DFT results

SiH3(NMe2) adsorbed on bare Si(100), with buckled dimers (p(2×2)) (not dissociated, surface concentration 0.85E14 cm-2) was studied in r2SCAN+rVV10 (remark: at best metastable, as a reacted form is lower in r2SCAN+rVV10), where its shortest adsorbate–surface N–Si distance equals 1.94 Å, its largest-magnitude change in Si-N bond length on adsorption (signed) equals 0.160 Å, its largest-magnitude change in C-N bond length on adsorption (signed) equals 0.040 Å and its largest-magnitude change in Si-H bond length on adsorption (signed) equals -0.016 Å. C2H4 adsorbed on fluorinated monoclinic HfO2(001), with 7.6 bridging F per nm² (coverage 0.95 per nm², intact) was studied in r2SCAN+rVV10 (remark: not checked against measurements; one of several forms of this termination; the surface is metastable, as it has a lower form), where its adsorption energy E_ads (negative = exothermic) equals -0.66 eV. a polar o-phase (Pca21) Hf0.5Zr0.5O2 (001) film with 3 layers of metal ions and vacuum on both sides (polar axis along c, alternating Hf and Zr planes, clean surfaces) was studied in r2SCAN+rVV10 (remark: not checked against measurements; it may have no barrier to the lower form; only metastable), where its average net cation charge from Bader analysis in cation layer 1, counted from the face with positive bound charge equals 2.58 e, its average net cation charge from Bader analysis in cation layer 2, counted from the face with positive bound charge equals 2.66 e and its average net cation charge from Bader analysis in cation layer 3, counted from the face with positive bound charge equals 2.60 e. the reaction CH3CH2NHCH3* → CH3CHNHCH3* + H* on Rh(111) was studied in r2SCAN+rVV10//rev-vdW-DF2 (remark: the same calculation in rev-vdW-DF2 missed its lab check; the slab's lower magnetic state isn't used), where its E_a from the adsorbed reactant equals 0.63 eV and its saddle-point energy with respect to the gaseous reactant equals -1.03 eV. Within r2SCAN+rVV10 with HSE06 band edges, substitutional boron on the selenium site in 2H-tungsten diselenide (P63/mmc) (atoms exchanged with reservoirs of the pure elements) (remark: not checked against measurements) is found to have an energy of defect formation with the Fermi level at the gap centre of 3.07 eV and a preferred defect charge q with the electron chemical potential at mid-gap of -1 e. Within PBE0-D3(BJ)//ωB97X-D3(BJ), Cl⁻ production by DEA to gas-phase AsFCl with AsF as the neutral fragment (remark: not checked against measurements) is found to have a thermochemical threshold E_th(0 K) of -0.17 eV. Within r2SCAN ΔSCF on r2SCAN+rVV10 geometries, a C atom (in C4H9S; bonded to 2 H and 2 C; one of 2 alike) of reacted BuSH (split into C4H9S (on Ru) and H (on Ru)) on bare Ru(0001) slab (θ = 0.99 nm⁻²) (remark: not checked against measurements; other products may be lower) is found to have a core-level C 1s binding-energy shift (relative to C bonded to 2 H and 2 C in gaseous BuSH, 1.52 and 1.53 Å from its heavy neighbours, after adding the adsorbate-free surface's work function) of -1.14 eV, an initial-state part of the C 1s shift (relative to C bonded to 2 H and 2 C in gaseous BuSH, 1.52 and 1.53 Å from its heavy neighbours, after adding the adsorbate-free surface's work function) of 1.15 eV and a final-state (screening) part of the C 1s shift (relative to C bonded to 2 H and 2 C in gaseous BuSH, 1.52 and 1.53 Å from its heavy neighbours, after adding the adsorbate-free surface's work function) of -2.29 eV. Within PBE0-D3(BJ)//ωB97X-D3(BJ), the gas-phase dissociative electron attachment e⁻ + ZnEt2(NHMe2) → ZnEt(NHMe2)⁻ (as loosely held pieces) + C2H5 (remark: not checked against measurements) is found to have a thermochemical threshold E_th(0 K) of 2.14 eV.